DFT results

r2SCAN+rVV10 predicts that the reaction Sb(CH3)3(g) → Sb(CH3)2* + CH3* (dissociative adsorption; the two halves go to facing atoms of two dimer rows) at whichever two nearby dimer atoms give the lowest path (bare Ge and bare Ge) on clean Ge(001) 2×1 (2.56 nm² supercell) has a d(Sb-Ge) of the new bond, product of 2.64 angstrom and a d(C-Ge) of the new bond, product of 1.97 angstrom.